Simulation summary

| Crystal | Symmetry | Case | Method | Remark | Result |
|---|---|---|---|---|---|
| rhombohedral Cr2Pd2C | R-3m, rhombohedral | - | r²SCAN+rVV10 | - | mean density of states in a window of roughly ±0.2 eV centred on E_F 1.067 states/eV per atom |
| Ti5C4O | Immm | (001) surface, 15.2 Å film | HSE06 hybrid DFT | - | calculated E_gap 0.00 eV |
| orthorhombic TiV2C2 | Immm, orthorhombic | (010) surface, 4.0 Å film | HISS | - | mean density of states in a window of roughly ±0.2 eV centred on E_F 0.280 states/eV per atom |
| hexagonal Mg6MnGa2 | P-62m, hexagonal | (10-10) surface, 6.9 Å film | DFT-LDA | not the ground state | mean density of states in a window of roughly ±0.2 eV centred on E_F 0.759 states/eV per atom; electron spin polarization in an energy window around E_F -40.72 %; highest spin moment of any atom 3.535 Bohr magnetons |